crystal  symmetry  system  functional  remark  result
superlattice of alternating (001) layers of anatase TiO$_{2}$ and GeO$_{2}$  -  3 and 1 cation planes in turn, stress-free, space group P-4m2, the ideal anatase cell's axes a ≤ b, single domain at 0 K and fixed strain  DFT-PBEsol  the same calculation in r2SCAN+rVV10 missed its lab check  avg. static dielectric constant κ 29.5; static permittivity ε$_{⊥}$ perpendicular to the layers 18.2; ε$_{a}$(0) 35.2; static relative permittivity along the b axis 35.2; ε$_{c}$(0) 18.2
Si-Ge bond oxidation by H$_{2}$O$_{2}$ + H$_{3}$O⁺ (aqueous, SiH$_{2}$(GeH$_{3}$)-GeH$_{3}$ cluster as a model for SiGe)  -  one-step oxidation mechanism, with 3 additional explicit waters, etchant as a preformed complex at 1 M  LC-ωPBE-D3(BJ)/SMD//B3LYP-D4  this method missed its lab check; ωB97M-V's barriers for Ge and SiGe are far above those from measured etch rates  largest free energy barrier at 25 °C measured from the reactants or any preceding minimum 149.2 kJ/mol; log10 of the pseudo-first-order Eyring rate constant per bond in s⁻¹ at 25 °C and 1 mol/L preassociated etchant -13.4
clean Ru(0001)  -  reaction [C2H5O]* + Ru(dmbd)(CO)3 → [C2H5O]Ru(dmbd)(CO)2* + CO (Ru(dmbd)(CO)3 = tricarbonyl(2,3-dimethylbutadiene)ruthenium) at a full inhibitor layer of ethanol (bound by EtOH → C2H5O* + ½ H2; 5.7 per nm²), less one molecule per cell,, at a gas pressure of 10 Pa, in a 1.57 nm² simulation cell  transition-state theory on optB88-vdW//r2SCAN+rVV10  not checked against measurements; with estimated vibrations  −k$_{B}$ d ln k$_{des}$/d(1/T) of the gaseous product at 250 °C 1.07 eV; common logarithm of k$_{des}$ in s⁻¹ for the volatile product at 250 °C 4.8
cubic Al  Fm-3m  relaxed [100] tensile loading at a fixed hydrostatic pressure of −2 GPa, stress and strain measured from equilibrium at that pressure  DFT-r2SCAN  past the first instability in r2SCAN  volume change at 20% tensile strain 11.8 %; volume change at 22.5% tensile strain 13.8 %; volume change at 25% tensile strain 15.9 %; volume change at 27.5% tensile strain 17.9 %; volume change at 30% tensile strain 19.9 %; volume change at 32.5% tensile strain 21.9 %
SiN(C(CH3)(NCH3))(CH3) adsorbed on Si-terminated IrSi(011) (axes b < a < c)  -  -  rev-vdW-DF2  this method missed its lab check  energy of formation from CH$_{4}$(g), NH$_{3}$(g), SiH$_{4}$(g) and H$_{2}$(g) 1.40 eV
slab model of the orthorhombic Pca21 HfO$_{2}$ (001) surface (free-standing, 6 cation layers)  -  c as the polar axis, each termination takes up 3 H$_{2}$O per cell of area 26 Å², terminations named for their as-cleaved polarity  PBEsol on r2SCAN+rVV10 geometries  not checked against measurements; the film left that phase as it relaxed, and what it became depends on the search  surface excess energy per unit area relative to the parent crystal and gaseous H$_{2}$O at 0 K, averaged over both sides -0.527 J/m²; energy measured from the monoclinic (P21/c) bulk and a reservoir of free H$_{2}$O at 0 K -83.6 meV per cation
bare RuAl(110) surface  -  C atom (bonded to H and 2 C, and to Ru of the surface; one of 4 alike) of intact adsorbed HfCp(NMe2)3, adsorption density 1.00 nm⁻²  PBEsol ΔSCF on r2SCAN+rVV10 geometries  not checked against measurements; partly dissociated, with a bond stretched by over 18%; at best metastable, as a reacted form is lower  core-level C 1s binding-energy shift (relative to C bonded to H, 2 C and Hf in gaseous HfCp(NMe2)3, after adding the adsorbate-free surface's work function) -1.18 eV
gas-phase reaction Hdmpd → dmpd + H  -  Hdmpd: 2,4-dimethyl-1,3-pentadiene, dmpd: 2,4-dimethylpentadienyl  CCSD(T)//PBE0-D3(BJ)  not checked against measurements  enthalpy of reaction at 298 K 350.9 kJ/mol
tetragonal (P42/nmc) Hf0.5Zr0.5O2 with Nb on 12.5% of the cation sites and compensating vacancies on 3.12% of the cation sites  -  stress-free, one quasi-random Zr14Hf13Nb4O64 cell  DFT-PBEsol  the same calculation in r2SCAN+rVV10 missed its lab check; the tetragonal cell is distorted, and is tetragonal only on average  total energy difference with respect to the polar Pca2_1 polymorph 30.9 meV per formula unit
amorphous In-Ga-Zn oxide (In:Ga:Zn = 2:2:1)  -  O atom (bonded to 1 In, 1 Ga and 2 Zn; 3.24 Å from the defect) at interstitial H (charge +1; as a hydroxyl; nearest metals Zn at 2.3 Å, Zn at 2.5 Å, In at 2.7 Å, Ga at 2.9 Å and Ga at 3.0 Å)  DFT-r2SCAN  such values missed their lab check; a learned potential made the glass; includes a lasting rearrangement of the glass  ¹⁷O quadrupolar coupling constant C_Q 1.99 MHz; η$_{Q}$ 0.46
pre-reactive complex for gas-phase ligand exchange between TaI$_{5}$ and AlH(CH$_{3}$)$_{2}$ to form TaHI$_{4}$ and Al(CH$_{3}$)$_{2}$I  -  2S+1 = 1  PW6B95-D3(BJ)//ωB97X-D3(BJ)  not checked against measurements  H(298 K) − ΣH(free reactants, 298 K) -38.9 kJ/mol
rutile SnO2  P42/mnm  W on Sn's site, in its lowest form at each charge  DFT-HSE06  the supercell may bias an open shell's anisotropy; not checked against measurements  dΔE_f/dε for (001) in-plane biaxial strain (positive in tension), q = +1, ε$_{F}$ = 0 at the VBM 94 meV/%; strain coefficient of the formation energy for uniaxial stress along [100], tension positive, charge state q = +1, E$_{F}$ = VBM 20 meV/%
non-crystalline In-Ga oxide of metal composition In:Ga = 1:1  -  In atom (bonded to 6 O; 3.60 Å from the defect) at an O vacancy (charge 0; the missing O was bonded to 1 In and 2 Ga; nearest metals Ga at 1.6 Å, In at 1.6 Å, Ga at 2.7 Å, Ga at 3.0 Å and In at 3.2 Å)  HSE06 on r2SCAN geometries  such values missed their lab check, which had only other elements; a learned potential made the glass  ¹¹⁵In C_Q -275 MHz
wurtzite-type Al$_{0.67}$Sc$_{0.33}$N doped with beryllium on 2.08% of the cation sites and oxygen on 2.08% of the anion sites  -  zero stress, one Al$_{31}$Sc$_{16}$BeN$_{47}$O special quasirandom structure (SQS)  DFT-HSE06  the same calculation in r2SCAN+rVV10 missed its lab check  thickness-extensional coupling factor squared, k_t² 22.0 %
InGaZnO$_{4}$ (amorphous, low density, 5.24 g/cm³)  -  O atom (bonded to 3 In and 1 Zn; 3.27 Å from the defect) at an O vacancy holding one H (charge -1; as H on metal; the missing O was bonded to 2 In and 1 Ga; nearest metals Ga at 1.8 Å, In at 2.2 Å, In at 2.5 Å, Ga at 3.2 Å and In at 3.5 Å)  DFT-r2SCAN  not checked against measurements; a learned potential made the glass; metals trap two of the electrons, and in HSE06 such forms are almost never as stable as charge +1; includes a lasting rearrangement of the glass; without the cell's charged background, about 0.2 eV higher per unit of positive charge; with the core hole its sign may differ  initial-state O 1s binding energy relative to the average for oxygen in the defect-free film 0.41 eV; initial-state contribution to the O 1s binding energy shift, referenced to the same atom with no defect present -0.05 eV
Bi/1H-MoS$_{2}$ free-standing monolayer with two adjacent top-face S monovacancies (one Bi atom)  -  at the saddle point for penetration through the sheet  r2SCAN+rVV10  -  deformation energy of the sheet 7.40 eV